DFT results

HfAl8 (space group #139) by DFT (r2SCAN) -> Re(ε) at 633 nm -24, ε″(633 nm) 37
Ca2PbSnTe4 (space group #123) by r2SCAN+rVV10 shifted to the HSE06 gap -> theoretical absorption onset energy minus bandgap 0.16 eV, direct optical absorption onset E_onset at 10 μm⁻¹ 1.31 eV, α_dir(589 nm) 70 per μm, photovoltaic efficiency limit of a 0.5 μm film from direct optical transitions 22.5 %